First-principles data

Calculations on a Si dangling bond (backed by two Si and one Ge) with added F near the interface of nitrided SiO2 on Si0.75Ge0.25(110) strained to Si (1.0 Å into the Si0.75Ge0.25 from interface 2) with HSE06 hybrid DFT (remark: one site in one model; shallow levels aren't counted; a lower structure may be missing) yield a lowest-energy charge state over the entire Si0.75Ge0.25 bandgap of 0.00 e.